Pd3NaH2 (space group Cmmm), r2SCAN structure, axes c < a < b
functional: r2SCAN+SOC + Boltzmann transport with a constant relaxation time
remark: the same calculation in r2SCAN missed its lab check on Hall coefficients for a constant mean free path; the mean Hall coefficient's sign depends on the scattering that is assumed; so anisotropic that a polycrystal's value can lie far from the mean
weak-field ordinary Hall coefficient at 295 K with the magnetic field along the a axis: -1.93 ×10⁻¹⁰ m³/C
ordinary Hall effect (OHE) coefficient in a weak b-axis magnetic field at 295 K (negative for electrons): -1.31 ×10⁻¹⁰ m³/C
normal Hall coefficient at 295 K in a weak magnetic field parallel to c (negative for n-type conduction): -0.610 ×10⁻¹⁰ m³/C
directional mean of the ordinary Hall coefficient for ω_cτ ≪ 1 at 295 K (R_H < 0 for electrons): -1.28 ×10⁻¹⁰ m³/C

fcc copper, r2SCAN structure
functional: r2SCAN + Boltzmann transport with a constant relaxation time
remark: this method missed its lab check on Hall coefficients for a constant mean free path
295 K ordinary Hall coeff. (low field, − for electrons, + for holes): -0.452 ×10⁻¹⁰ m³/C